Computed values

NpSb (space group Fm-3m) by PBEsol+SOC → magnetic moment 1.73 Bohr magnetons per atom